At the HSE level, Si$_2$GeSb$_4$ in P2$_1$/m shows a calculated band gap E$_g$ of 0.0 eV.
According to DFT-LDA, SiGe$_5$N$_8$ in Pm ((001)-plane biaxial strain: -0.75%) has a calculated band gap E$_g$ of 2.8 eV.